DFT results

WC predicts that hexagonal NiCo₃ in P6̄m2 (P = 4 GPa) has a density of states within about 0.2 eV of the Fermi energy of 0.951 states/eV per atom, an average vF of 3.059 10⁵ m/s, a spin polarization around the Fermi energy of -66.48 %, a maximum local spin moment of 1.630 Bohr magnetons and a local orbital moment on the most magnetic species of 0.077 Bohr magnetons.
AM05 gives orthorhombic CuBaSO in Pmmm (ε_[001] = -0.75%, uniaxial) a density of states within about 0.2 eV of the Fermi energy of 0.423 states/eV per atom and an average vF of 4.297 10⁵ m/s.
DFT (r2SCAN) gives monoclinic Ir₅Ta in C2/m (using the TaPt₅ cell parameters) a density of states within about 0.2 eV of the Fermi energy of 0.875 states/eV per atom, a modulus of rigidity (Hill average) of 165.4 GPa, a VRH-averaged elastic modulus E of 410.3 GPa, an isotropic Poisson ratio (VRH) of 0.240, a polycrystalline longitudinal elastic wave velocity vl of 4.874 km/s and a polycrystalline shear wave velocity of 2.850 km/s.
DFT (r2SCAN) predicts that FeCoNi2B4 in Pm (+1.5% uniaxial strain along [100]) has a density of states within about 0.2 eV of the Fermi energy of 0.411 states/eV per atom, a strain-induced change in total energy of 2.036 meV/atom and an axial stress under uniaxial loading (tensile positive) of 5.388 GPa.
MS1 gives cubic Au₆Sr₂Ge in Fm3̄m (using the Sr₂Au₆Sn cell parameters) a density of states within about 0.2 eV of the Fermi energy of 0.314 states/eV per atom.
r2SCAN-L gives tetragonal Cu₂Y₂Zn in P4/mbm (remark: doubtful) a density of states within about 0.2 eV of the Fermi energy of 0.831 states/eV per atom.
LAK predicts that CaRhSe3 in Cmcm has a density of states within about 0.2 eV of the Fermi energy of 0.471 states/eV per atom.
AM05 gives tetragonal AgZr₂Hf in P4/mmm (biaxially strained by -1% in the (110) plane) a density of states within about 0.2 eV of the Fermi energy of 0.832 states/eV per atom and an average vF of 2.857 10⁵ m/s.
hybrid DFT (HSE06) predicts that W2Ru5Ni in Amm2 (-1% biaxial strain in the (001) plane) has a density of states within about 0.2 eV of the Fermi energy of 0.409 states/eV per atom.
DFT (LDA) gives orthorhombic Au₈TaZr in Cmmm a density of states within about 0.2 eV of the Fermi energy of 0.480 states/eV per atom.
SOGGA gives trigonal HfNbCPb in P3̄m1 a density of states within about 0.2 eV of the Fermi energy of 0.402 states/eV per atom.
DFT (PBEsol) predicts that hexagonal Pt₆MoCr in P6̄m2 (remark: doubtful: two programs disagree under PBEsol) has a density of states within about 0.2 eV of the Fermi energy of 1.195 states/eV per atom.
DFT (r2SCAN) gives tetragonal Hf₂Ge in I4/mcm (biaxially strained by +1.6% in the (110) plane) (remark: doubtful) a density of states within about 0.2 eV of the Fermi energy of 0.368 states/eV per atom.
revTPSS predicts that trigonal Pt₂CoTi₃Si₃ in P3m1 (ε_biax = +2% in the (0001) plane, all other strains zero) has a density of states within about 0.2 eV of the Fermi energy of 0.612 states/eV per atom.
DFT (r2SCAN) gives rhombohedral Al₄BN₄As in R3m (P = 1 GPa) a density of states within about 0.2 eV of the Fermi energy of 0.089 states/eV per atom.
hybrid DFT (HSE06) predicts that orthorhombic CdFe₅ in Cmmm has a density of states within about 0.2 eV of the Fermi energy of 0.378 states/eV per atom, a spin polarization around the Fermi energy of -37.83 % and a maximum local spin moment of 3.274 Bohr magnetons.
DFT (PBEsol) predicts that AlSb in Cmcm has a density of states within about 0.2 eV of the Fermi energy of 0.333 states/eV per atom, an average vF of 8.467 10⁵ m/s and an E − E(Cm) of -131.5 meV/atom.
DFT (r2SCAN) gives tetragonal Cu₃Zn₄ in I4/mmm (ε_[110] = -3%, uniaxial) a density of states within about 0.2 eV of the Fermi energy of 0.227 states/eV per atom and an axial stress under uniaxial loading (tensile positive) of -2.365 GPa.
AM05 predicts that Ni3Cu3Ga2 in Pmmm (+3% biaxial strain in the (010) plane) has a density of states within about 0.2 eV of the Fermi energy of 0.315 states/eV per atom.
SOGGA gives rhombohedral NbTi₃C₂N₂ in R3̄m (P = 6 GPa) a density of states within about 0.2 eV of the Fermi energy of 0.348 states/eV per atom.
r2SCAN+D3(BJ) gives Pd6Ga in R-3 a density of states within about 0.2 eV of the Fermi energy of 0.847 states/eV per atom.
PBEsol+SOC gives trigonal RhFeBaO₆ in P312 (P = 4.5 GPa) (remark: doubtful) a density of states within about 0.2 eV of the Fermi energy of 0.275 states/eV per atom, a maximum local spin moment of 1.740 Bohr magnetons and a maximum on-site orbital magnetic moment (absolute value) of 0.014 Bohr magnetons.
DFT (PBEsol) gives tetragonal CuCa₃N₂O in P4/mmm (ε_[001] = +2%, uniaxial) a density of states within about 0.2 eV of the Fermi energy of 0.530 states/eV per atom, a strain-induced change in total energy of 3.742 meV/atom and an axial stress under uniaxial loading (tensile positive) of 3.974 GPa.
SCAN gives hexagonal TaP (tantalum monophosphide) in P6̄2m a density of states within about 0.2 eV of the Fermi energy of 0.376 states/eV per atom.
DFT (PBEsol) predicts that tetragonal Al₃AgCo₃ in I4mm (using the Co₃AgCu₃ cell parameters) has a density of states within about 0.2 eV of the Fermi energy of 0.557 states/eV per atom, a spin polarization around the Fermi energy of -36.41 % and a maximum local spin moment of 1.671 Bohr magnetons.
HSEsol predicts that cubic SnMg₇ in Fm3̄m (biaxially strained by +1% in the (001) plane) has a density of states within about 0.2 eV of the Fermi energy of 0.294 states/eV per atom.
DFT (r2SCAN) predicts that tetragonal Pd₃MnTi₄ in P4/mmm (remark: doubtful: the cells may be in different spin or electronic states, so their differences needn't come from the stated change) has a density of states within about 0.2 eV of the Fermi energy of 1.044 states/eV per atom.
DFT (r2SCAN) gives V4Mo3Fe in P4/mmm (remark: doubtful) a density of states within about 0.2 eV of the Fermi energy of 0.579 states/eV per atom, a spin polarization around the Fermi energy of 11.08 % and a maximum local spin moment of 2.407 Bohr magnetons.
DFT (PBEsol) predicts that tetragonal RuCs₂Cl₅Br in I4mm (+1.5% strain along [100], no Poisson relaxation) has a density of states within about 0.2 eV of the Fermi energy of 0.743 states/eV per atom, a spin polarization around the Fermi energy of -100 %, a maximum local spin moment of 1.218 Bohr magnetons, a strain-induced change in total energy of 0.456 meV/atom and an axial stress under uniaxial loading (tensile positive) of 0.299 GPa.
DFT (r2SCAN) gives tetragonal Pb₅CoGd in P4/mmm a density of states within about 0.2 eV of the Fermi energy of 0.504 states/eV per atom, a spin polarization around the Fermi energy of -29.96 % and a maximum local spin moment of 7.146 Bohr magnetons.
DFT (r2SCAN) predicts that FeCuNi5 in Imm2 has a density of states within about 0.2 eV of the Fermi energy of 0.946 states/eV per atom, a spin polarization around the Fermi energy of -66.82 % and a maximum local spin moment of 2.965 Bohr magnetons.
When WS2 (P63/mmc) is measured, the Young's modulus is 302.4 GPa (monolayer). GFN1-xTB (tight binding) gives 1T-tungsten(IV) sulfide a density of states within about 0.2 eV of the Fermi energy of 0.403 states/eV per atom, an average vF of 4.358 10⁵ m/s, a modulus of rigidity (Hill average) of 41.62 GPa, a VRH-averaged elastic modulus E of 102.6 GPa, an energy relative to the 2H phase of 262.2 meV/atom and an isotropic Poisson ratio (VRH) of 0.233.